First-principles data

crystal  space group  case  method  remark  result
NaHf6O2(CN2)3F15  P-6m2  -  r2SCAN  -  net spin moment 0.00 μB per atom
LiWN2  P6_3/mmc  -  PBEsol  -  density 9.59 g/cc; formation energy ΔE_cp relative to the most competing phases 104 meV per atom; DOS at E_F 0.66 per eV per atom
PbPt2S3  P4_12_12  -  HSE06  -  theoretical band gap E_g 1.99 eV
CuMoO4 (copper molybdate)  Cm  -  r²SCAN, with HSE06's ε∞  -  refractive index for light polarised along the slowest principal axis 2.11
Gd2MgBe2Si2O10  P2_1/c  temperature: 300  r2SCAN  -  τ_4ph⁻¹/τ_tot⁻¹ for heat-carrying modes (r2SCAN-BTE, T = 300 K) 3.4 %; phonon mean free path at 50% cumulative lattice thermal conductivity at 300 K (BTE, r2SCAN) 52.4 nm
AuAsTe  C2/c  temperature: 600, bands: hse06, carriers: holes, doping: 19  AMSET without the carriers' screening of phonons (r²SCAN's bands fitted to HSE06's, with spin-orbit coupling)  -  inverse hole lifetime due to polar phonons in the impurity-free crystal at 600 K 8.4 per ps; AMSET thermopower at 600 K for 10¹⁹ cm⁻³ hole doping 413 μV K⁻¹
LiLuMg12Se13S  P3m1  -  r²SCAN+rVV10  -  formation energy per atom -1.53 eV per atom
Zn3ZrSb8O17  P1  -  r²SCAN+rVV10  -  cell volume per atom 15.0 Å3/atom
BaCd2Sb2  Pnma  -  HSE06+D3  -  formation energy per atom -0.63 eV per atom
Zn10Si9As14P2Te4  C2  -  r²SCANh  -  theoretical band gap E_g 1.92 eV
Cs2NaSn3Sb3  P3m1  -  r²SCAN+rVV10  -  net spin moment 0.00 μB per atom
K8LiTe  R3m  -  r2SCAN  the magnetic order is undecided  net spin moment 0.03 μB per atom